Al2CoRh (No. 123) (on the lattice of CoNiAl2) was studied in DFT-LDA, where its net magnetization equals 0.00 Bohr magnetons per atom.
In2NiTa (No. 139) was studied in GGA-PBE (remark: doubtful: it includes the strain energy of another functional's geometry), where its formation energy from the elements equals 0.40 eV/atom.
ordered Al0.5In0.5GaS3 (No. 146) (+1.5% uniaxial strain along [11-20]) was studied in DFT-LDA, where its a equals 6.168 Å, its unit-cell edge length c equals 16.60 Å, its D_calc equals 4.270 g cm⁻³, its mean distance to the closest neighbouring atom equals 2.390 Å, its minimum distance from In to its nearest neighbors equals 2.500 Å and its longest In–X distance (X = first-shell neighbor) equals 2.695 Å.
Within PBE0, PtS4Sn (No. 164) (+1.5% biaxial strain in the (0001) plane) is found to have a calculated lowest direct band-gap energy E_dir of 2.614 eV.
Within MACE-MPA-0 (machine-learned potential), GaRu2 (No. 194) is found to have a C44 of 24.47 GPa, a polycrystalline Poisson's ratio ν (Hill average) of 0.425, a polycrystalline longitudinal sound velocity of 5.402 km s⁻¹, a polycrystalline transverse sound velocity of 1.955 km s⁻¹ and a θD^el of 273.7 K.
Within GGA-PBE, AlBN2 (No. 156) (-1.5% biaxial strain in the (0001) plane) is found to have an a of 2.817 Å, a unit-cell edge length c of 9.431 Å, a D_calc of 3.372 g cm⁻³, a mean distance to the closest neighbouring atom of 1.657 Å, a minimum distance from N to its nearest neighbors of 1.524 Å and a longest N–X distance (X = first-shell neighbor) of 1.901 Å.
Cd3Nb2P4 (No. 215) (on the lattice of Nb2Cd3As4) was studied in DFT-LDA, where its density of states within about 0.2 eV of the Fermi energy equals 0.731 states/eV per atom.
CNZr2 (No. 166) (-0.5% biaxial strain in the (0001) plane) was studied in GGA-PBEsol, where its a equals 3.247 Å, its unit-cell edge length c equals 16.05 Å, its D_calc equals 7.085 g cm⁻³, its mean distance to the closest neighbouring atom equals 2.300 Å, its minimum distance from N to its nearest neighbors equals 2.309 Å and its longest N–X distance (X = first-shell neighbor) equals 2.309 Å.